DFT results

At the r²SCAN level, CoAgAu5 (R3m, #160) shows an E_f of 0.06 eV per atom.

According to GGA-PBEsol, CrPt3 (I4/mmm, #139) (FM state) has an E_f of -0.21 eV per atom.